Simulation summary

Within r²SCAN+SOC, a (11-20) slab of Ga3B2P3Sb2 (R3m, no. 160) (5.6 Å film) is found to have an ionisation energy of 5.00 eV.
The (100) surface of LaCoN3 (P-1) (4.0 Å film) was studied in r²SCAN, where its ionisation energy equals 3.05 eV.
Within DFT-LDA, a (010) slab of Ga3P2As (Cc, no. 9) (5.8 Å film) is found to have an ionisation energy of 5.54 eV.
Within optB88-vdW, the (001) surface of RbTlAu2I4 (I222) (4.3 Å film) (remark: doubtful: the result may owe much to the strain of another method's geometry) is found to have an ionisation energy of 5.89 eV.
A (010) slab of CuNbO3 (P-1, no. 2) (9.0 Å film) was studied in HISS, where its ionisation energy equals 6.65 eV.
A (110) slab of PbHfO3 (C2/m, no. 12) (11.2 Å film) was studied in r²SCAN, where its ionisation energy equals 5.24 eV.
A (11-20) slab of Li6NCl3 (P-3m1, no. 164) (7.2 Å film) was studied in DFT-LDA, where its ionisation energy equals 3.81 eV.
The (001) surface of AgFeO2 (C2/c) (7.4 Å film) was studied in HSE, where its ionisation energy equals 5.68 eV.
A (11-20) slab of ZnAlAsSe (R3m, no. 160) (8.0 Å film) was studied in HSE, where its ionisation energy equals 6.13 eV.
Within r²SCAN, a (010) slab of Li2TlCl3 (Immm, no. 71) (12.8 Å film) is found to have an ionisation energy of 6.65 eV.
Within BEEF-vdW, a (001) slab of NaScGe2O6 pyroxene (5.3 Å film) is found to have an ionisation energy of 6.30 eV.
Within GGA-PBEsol, a (11-20) slab of Al4NP3 (R3m, no. 160) (5.5 Å film) is found to have an ionisation energy of 5.43 eV.
A (100) slab of Ca2PtO4 (Pbam, no. 55) (14.3 Å film) was studied in GGA-PBEsol, where its ionisation energy equals 4.16 eV.
A (010) slab of Pb3SeTe2 (Pmmn, no. 59) (12.7 Å film) was studied in DFT-LDA, where its ionisation energy equals 4.79 eV.
Within optB86b-vdW, a (010) slab of ordered MgS0.5Se0.5 (Pmmn, no. 59) (16.0 Å film) is found to have an ionisation energy of 5.13 eV.
A (100) slab of ordered Hg0.8Zn0.2S (I-4m2, no. 119) (4.1 Å film) was studied in DFT-LDA, where its ionisation energy equals 5.71 eV.